compound  space group  functional  remark  net spin moment [Bohr magnetons per atom]
Cr4C3N  R3m  r2SCAN  -  0.00
NbVC  P3m1  r2SCAN  -  0.00
CuMg15O16  I4/mmm  r2SCAN+U  the magnetic order is undecided  0.03
Ca4Zn4As2Te3Se2  P-3m1  r2SCAN+rVV10  -  0.00
Nb11VSi11B  Imm2  r2SCAN  the magnetic order is undecided  0.01
Al2Te3  Cc  r2SCAN+rVV10  -  0.00
BaSr3In2O6Cl2  P21  r2SCAN  -  0.00
Tl2Ti4O9  C2/m  r2SCAN+rVV10  -  0.00
Li2BaSi  Pmmn  r2SCAN+rVV10  -  0.00
Pd2Se  Pnma  r2SCAN  -  0.00
Ag2MgO2  R-3m  r2SCAN  -  0.00
Co21PdAl17Te2  P3m1  r2SCAN  the magnetic order is undecided  0.27